Computed values

the reaction SiH3N(CH3)2* → N(CH3)2* + SiH3* on Si-terminated Mo3Si(110) precovered with 3.7 N(CH3)2 per nm², 1.35 nm² cell; rev-vdW-DF2 (remark: the layer rearranges into a higher form than its reference, and a lower one may exist; the search may have missed a lower arrangement of the layer); N-Si bond length in the transition state (breaking bond): 2.75 Å; magnitude of the TS imaginary frequency with the slab atoms held fixed: 75 cm⁻¹; q_Bader(ads) at the TS: -1.05 e; zero-point energy correction to the forward activation energy: -0.02 eV